Within r2SCAN+rVV10, the reaction Ga(CH3)3(g) → Ga(CH3)2* + CH3* (dissociative adsorption; Ga(CH3)2 goes to the N atom and CH3 to the Ga atom) at two top atoms that face each other across a trough (bare Ga and bare N) on clean (10-10) face of GaN (in-plane supercell area 1.32 nm²) is found to have a Bader charge of the reacting N atom at the transition state of -1.62 e and a Bader charge of the reacting C atom at the transition state of -0.47 e.
The reaction OH* + H* → O* + H2(g) (elimination from an adsorbed fragment; the group's H leaves with the other site's H) at two bonded surface atoms (In-OH and N-H) on otherwise bare InN(10-10) (in-plane supercell area 1.61 nm²) was studied in r2SCAN+rVV10 (remark: the surface rearranged as it relaxed), where its Bader charge of the reacting N atom at the transition state equals -1.25 e and its Bader charge of the reacting O atom at the transition state equals -1.09 e.
Within r2SCAN+rVV10, the reaction H(g) + NH2* → NH* + H2(g) (abstraction by a radical) at a surface Si atom on otherwise H-terminated 4H-SiC(0001) (H* on an Si next to the site, 0.98 nm² cell) is found to have a Bader charge of the reacting N atom at the transition state of -1.30 e.
The etch step *Al + *NH2 + HBr(g) → *Al-Br + NH3(g) (HBr turning NH2 into NH3; once the site has reacted with 1 HBr) on AlN(10-10) with each surface Al terminated by one F and each surface N by one H (A$_{cell}$ = 0.93 nm²) was studied in r2SCAN+rVV10 (remark: the reference surface relaxed to a lower form; the saddle covers only a later part of the step; charges from the smooth valence density), where its Bader charge of the reacting N atom at the transition state equals -1.63 e, its Bader charge of the reacting Br atom at the transition state equals -0.69 e and its Bader charge of the reacting H atom at the transition state equals 0.47 e.
Within r2SCAN+rVV10, the reaction N2H4 → NHNH2* + H* (dissociative adsorption) on uncovered Re(0001) surface (in-plane supercell area 1.05 nm²) is found to have a Bader charge of the reacting N atom at the transition state of -0.77 e and a Bader charge of the reacting H atom at the transition state of 0.01 e.